Calculated properties

We ran CCSD(T)//PBE0-D3(BJ) on the gas-phase reaction S(OH) → S + OH (remark: not checked against measurements) and found that its reaction enthalpy for bond cleavage at 298 K is 309.2 kJ mol⁻¹.
When the reaction Zn(acac)* + F* + Sn(acac)2(g) → Zn(acac)2* + SnF(acac)(g) at a top Zn atom (originally bonded to 5 F) on ZnF2(110) slab (lateral cell area of 1.65 nm²) is calculated with rev-vdW-DF2//r2SCAN+rVV10 (remark: not checked against measurements; a state may be metastable; crowded by its periodic images), the reaction energy of ligand uptake is 0.21 eV.
We ran LAK with a full core hole on r2SCAN geometries on an O atom (neighbours Ga at 1.89 Å (which has 5 O), In at 2.16 Å (5 O), In at 2.22 Å (6 O), In at 2.25 Å (5 O); 3.89 Å from the defect) at an O vacancy (charge +2; the missing O was bonded to 1 In and 2 Ga; nearest metals Ga at 2.1 Å, In at 2.3 Å, Ga at 2.8 Å, In at 3.4 Å and Ga at 3.4 Å) in a-InGaO (In:Ga = 3:1) (1 eV broadening, energies calibrated against the measured ZnO peak) (remark: such values missed their lab check; a learned potential made the glass; includes a lasting rearrangement of the glass) and found that its leading-edge position of the O K-edge XAS at σ_abs = 0.25 Mb is 531.80 eV, its center of mass of the O K-edge XAS spectrum between 528 and 548 eV is 538.53 eV, its O K-edge XAS peak position (1st of 3 peaks) is 534.9 eV, its photon energy of O K-edge absorption peak 2 of 3 is 536.9 eV and its O K-edge XAS peak energy E_peak (3rd of 3) is 538.8 eV.
When an N atom (bonded to 3 Ga at 1.97 to 2.02 Å and 1 Al at 2.04 Å; 2.6 Å from the defect's centre; 0.7 Å into the Al0.25Ga0.75N from the interface at the N face (000-1) of Al0.25Ga0.75N) at an O vacancy (charge +2; 1.1 Å into the amorphous Al2O3 from the interface at the N face (000-1) of Al0.25Ga0.75N) in a stack of Al2O3 film on the Al0.25Ga0.75N(0001) substrate is calculated with HSE06 (remark: one small model of the interface; the glass has partly ordered; includes a wider rearrangement of the stack), the ground-state N partial charge from intrinsic atomic orbitals is -0.86 e.